ωB97M-V//r2SCAN+rVV10 gives the reaction SiMe3(NMe2) → SiMe3* + NMe2* (opening one of the surface's Si-O bonds; SiMe3(NMe2) = (dimethylamino)trimethylsilane) on α-cristobalite SiO<sub>2</sub>(101) with a surface Si-H density of 4.9 nm⁻² (1.63 nm² cell) (remark: r2SCAN+rVV10 missed its lab check on barriers) an activation energy from the adsorbed state of 1.70 eV and a transition-state energy referenced to the reactants at infinite separation of 1.21 eV.
HSE06-D3(BJ)//r2SCAN+rVV10 gives the etch step (*Si)2(*SiH)Si(NH2) + HF(g) + H2O(g) → (*Si)2SiF(NH2) + *SiH2 + H2O(g) (HF breaking the Si-Si dimer bond, with H2O as the proton's relay) on silicon (100)-(2×1) surface whose dimers each carry one NH<sub>2</sub> and one H, with NH<sub>2</sub> always on the same side of the row (1.18 nm² cell) (remark: r2SCAN+rVV10 missed its lab check on barriers) an activation barrier relative to the adsorbed reactants of 2.10 eV, a ΔE‡ measured from the separated reactants of 0.86 eV and a reverse barrier height measured from the adsorbed product state of 2.62 eV.
rev-vdW-DF2//r2SCAN+rVV10 predicts that the reaction N-H* + SiMe2(C2H4CF3)(NMe2) → N-SiMe2(C2H4CF3)* + HNMe2 (SiMe2(C2H4CF3)(NMe2) = (dimethylamino)dimethyl(3,3,3-trifluoropropyl)silane) on a-Si<sub>3</sub>N<sub>4</sub> with 4.3 NH<sub>2</sub>/nm² and 4.3 NH/nm² (1.16 nm² cell) (remark: r2SCAN+rVV10 missed its lab check on barriers; its edge-sharing tetrahedra may be unusually reactive; one patch of a glass that a learned potential made; the slab has a lower form) has an activation energy from the adsorbed state of 1.31 eV and a transition-state energy referenced to the reactants at infinite separation of 0.55 eV.